DFT results

## tetragonal HgRb₂SnTe₄ (I4̄2m), temperature: 600, bands: hse06, carriers: electrons, doping: 19
AMSET without the carriers' screening of phonons (r²SCAN's bands fitted to HSE06's, with spin-orbit coupling) results
mobility of electrons at 600 K by AMSET: 29 cm²/(V s)
mobility of electrons at 600 K by AMSET along the second-best axis: 28 cm²/(V s)
share of polar phonons in the pure crystal's scattering of electrons at 600 K: 98 %
rate at which polar phonons scatter electrons in the pure crystal at 600 K: 168.6 per ps
mobility with 10¹⁹ electrons per cm³ at 600 K by AMSET: 26 cm²/(V s)
conductivity with 10¹⁹ electrons per cm³ at 600 K by AMSET: 41 S/cm

## Dy5Ru2Te2 (Cmce)
r2SCAN results
remark: 4f moments left out
magnetic moment: 0.0 μB/atom

## BeInGaSe$_4$ (I$\bar{4}$, #82)
r²SCAN+rVV10 results
shear modulus: 28 GPa
Young's modulus: 71 GPa

## HgCdBe2S4 (I-42m)
r²SCAN with spin-orbit coupling results
share of Rashba's pattern in the conduction edge's spins in r2SCAN: 0.00 %
share of the conduction edge's spins on one axis in r2SCAN: 50 %
overall share of the conduction edge's spins on one axis in r2SCAN: 50 %
valley splitting of the valence edge in r2SCAN: 0.000 meV